{"compound": "Al3B8Hf", "space_group": "P6/mmm, No. 191", "method": "optB88-vdW", "remark": "doubtful: it includes the strain energy of another functional's geometry", "enthalpy of mixing ΔH_mix from the P6/mmm end members HfB2 and AlB2 [meV per atom]": 86.37}